DFT (PBEsol) run on TiW3 (R-3m, no. 166) finished: V/N = 15.6 Å³/atom